First-principles data

Task: estimate the PBEsol on r2SCAN geometries result for the model's 24 O atoms bonded to three Ta in the amorphous Ta2O5 in a stack of a-Ta2O5 between two TiN(001) contacts (remark: atoms' shifts narrowly missed their lab check; one small model of the interface; the shift's zero is unsure by a few tenths of an eV).
Answer: average initial-state O 1s core-level shift relative to the mean line in amorphous Ta2O5 3 to 5.5 Å from the metal 0.14 eV, minimum initial-state O 1s core-level shift relative to the mean line in amorphous Ta2O5 3 to 5.5 Å from the metal -0.25 eV and upper end of the range of initial-state O 1s XPS shifts relative to the mean line 3 to 5.5 Å away from the metal in amorphous Ta2O5 0.49 eV

Task: estimate the RPBE on r2SCAN+rVV10 geometries result for one Pd atom on a free-standing octahedral (1T) HfS2 monolayer missing one S atom from the upper face and a nearest S atom from the lower face (remark: not checked against measurements; leaving the opening costs more).
Answer: barrier to cross the sheet from its landing position 1.55 eV

Task: estimate the CCSD(T)//ωB97X-D3(BJ) result for the gas-phase dissociative ionization e⁻ + SnMe2Br → SnMeBr⁺ + CH3 + 2 e⁻ (remark: not checked against measurements).
Answer: thermodynamic energy threshold E_thr at 0 K 9.83 eV

Q: What does a collision-limit estimate on CCSD(T)//PBE0-D3(BJ) give for the gas-phase reaction Zn(dmap)2 → Zn(dmap) + dmap (dmap: 1-dimethylamino-2-propoxo) (remark: not checked against measurements)?
A: The common logarithm of an upper bound on the high-pressure-limit rate constant in s⁻¹ at 200 °C is -27.9, the common logarithm of an upper bound on the high-pressure-limit rate constant in s⁻¹ at 300 °C is -19.2 and the common logarithm of an upper bound on the high-pressure-limit rate constant in s⁻¹ at 400 °C is -13.1.

Q: What does ωB97M-V/SMD//B3LYP-D4 give for the intermediate in the aqueous oxidation of the Si-Si bond of Si(SiH3)(PH2)(OH)-SiH3 (a cluster model of silicon with phosphorus) by peracetic acid (3 further explicit waters, etchant at 1 mol/L, multistep oxidation; at this point: adduct)?
A: The WBI of the Si–Si bond to the leaving group is 0.89, the charge of the central Si in Knizia's intrinsic atomic orbital scheme is 0.81 e and the partial charge on the leaving silicon from intrinsic atomic orbital analysis is 0.32 e.

Q: What does HSE06 + transition-state theory with r2SCAN prefactors give for V_O in amorphous In-Ga-O (In:Ga = 3:1 at. ratio) (180-atom supercell, sample 5) (remark: a learned potential made the glass; not checked against measurements; corrected for the glass's own relaxation)?
A: The lg(D / cm² s⁻¹) at 100 °C for q = +2 is -21.8, the lg(D / cm² s⁻¹) at 200 °C for q = +2 is -17.4, the lg(D / cm² s⁻¹) at 300 °C for q = +2 is -14.5 and the lg(D / cm² s⁻¹) at 400 °C for q = +2 is -12.5.

Q: What does HISS give for a Si dangling bond (backed by two Si and one O) with B in place of the Si near the interface of HfO2/SiO2 on Si(001) (in the silicon, 0.6 Å away from interface 1 with SiO2, top (001) face) (remark: one site in one model; a metastable level in HSE06; its depth differs with its charge; the same calculation in HSE06 missed its lab check)?
A: The Fermi energy relative to the Si VBM at which charge states +2 and +1 are equally stable is 0.01 eV.

Task: estimate the r2SCAN+rVV10 result for a surface Ru atom (bonded to 6 Al and 4 Ru, and to O of the adsorbate; level with the adsorbate-free surface's top heavy atom) beside intact adsorbed CF3COOH on bare RuAl(110) (coverage 1.00 per nm²).
Answer: distance from Ru to its nearest bonded Al neighbour 2.52 Å, d_max(Ru–Al) 2.67 Å, shortest Ru–Ru bond length 2.90 Å, max. Ru-Ru bond distance 2.99 Å and r(Ru_surf–O_ads) 2.25 Å

Task: estimate the rev-vdW-DF2//r2SCAN+rVV10 result for the etch step (*O)3SiF + H2O(g) → (*O)2SiF(OH) + *OH (H2O breaking the Si-O back bond) on F/α-cristobalite SiO2(101) at a coverage of 4.9 nm⁻² (1.63 nm² slab model) (remark: r2SCAN+rVV10 missed its lab check on barriers).
Answer: activation energy from the adsorbed state 1.20 eV, ΔE‡ measured from the separated reactants 0.92 eV, reverse activation energy 0.50 eV and overall forward barrier (maximum energy rise between any two states in reaction order) 1.20 eV

Q: What does scalar-relativistic r2SCAN give for an isolated pair of neutral Na and Ag atoms (lowest electronic state found, the interaction energy over the bare nuclei's repulsion) (remark: not checked against measurements)?
A: The Coulomb screening function at an internuclear distance of 0.2 Å is 0.255, the Coulomb screening function at an internuclear distance of 0.25 Å is 0.196, the Coulomb screening function at an internuclear distance of 0.3 Å is 0.154, the Coulomb screening function at an internuclear distance of 0.35 Å is 0.124, the Coulomb screening function at an internuclear distance of 0.4 Å is 0.102 and the Coulomb screening function at an internuclear distance of 0.45 Å is 0.0835.

Task: estimate the r2SCAN ΔSCF on r2SCAN+rVV10 geometries result for an N atom (in C6H18HfN3; bonded to 2 C and Hf; one of 2 alike) of the adsorbed product of the step Hf(NMe2)4 → Hf(NMe2)3* + NMe2* on unfunctionalized (0001) face of hexagonal La2O3 (adsorbed at an areal density of 0.83/nm²) (remark: not checked against measurements; the product may have lower forms).
Answer: initial-state N 1s binding energy shift (vs. N bound to 2 C and Hf in gaseous TDMAH) -0.66 eV

Q: What does rev-vdW-DF2 give for Mo(CH2CHCH2)* → Mo* + CH2CHCH2* on the Mo(111) surface?
A: The length of the breaking Mo-C bond in the transition state is 2.95 Å, the imaginary frequency of the transition state (magnitude, rigid slab) is 77 1/cm, the net Bader charge on the adsorbate in the activated complex is -0.76 e and the E_ZPE(TS) − E_ZPE(IS) is -0.04 eV.

Task: estimate the LAK on r2SCAN geometries result for a Ga atom (bonded to 5 O at 1.87 to 2.17 Å) in amorphous Ga2O3 (quenched, defect-free, sample ID 4) (remark: such values missed their lab check; a learned potential made the glass).
Answer: nuclear quadrupole coupling constant C_Q of ⁷¹Ga -20.0 MHz

Q: What does ωB97M-V/SMD//B3LYP-D4 give for Ge–H bond oxidation in GeH(GeH3)(OH)-H (germanium cluster model) by aqueous peracetic acid (PAA) (oxidation by a one-step mechanism, 1 mol dm⁻³ etchant, 3 explicit water molecules added) (remark: this method missed its lab check; probably too high, as this functional overestimates saddles with a long O-O bond)?
A: The electronic energy of the transition state relative to the separated reactants (Ge-O forms, H-O forms, Ge-H breaks, O-O breaks and 2 H transfers) is 77.0 kJ/mol.

Task: estimate the LAK on r2SCAN geometries result for an O atom (bonded to 2 In and 1 Ga; 3.23 Å from the defect) at an O vacancy holding one H (charge +1; as H on metal; the missing O was bonded to 2 In and 1 Ga; nearest metals Ga at 1.7 Å, In at 2.2 Å, In at 2.3 Å, Zn at 2.7 Å and Zn at 3.5 Å) in amorphous InGaZnO_x (In/Ga/Zn molar ratio 4/2/3) (remark: such values missed their lab check; a learned potential made the glass).
Answer: C_Q(¹⁷O) 5.02 MHz

Q: What does r2SCAN+rVV10 give for oxygen vacancy near the a-HfO2/a-In2O3 interface (0.5 Å into the amorphous In2O3 from interface 2, total charge 0, reaction: the O vacancy + H2 → 2 H on its cations) (remark: one path at one site in one model; not checked against measurements)?
A: The reverse activation energy is 0.37 eV.